Simulation summary

| Crystal | Space group | System | Method | Work function [eV] |
|---|---|---|---|---|
| AlLa3(221) surface | Pm-3m | - | r²SCAN | 2.73 |
| YMgPt2 | Fm-3m | (111) surface | r²SCAN | 3.70 |
| manganese antimony nitride(111) surface | P-4m2 | - | r²SCAN | 4.45 |
| TcRe3(10-10) surface | P63/mmc | - | r²SCAN | 4.60 |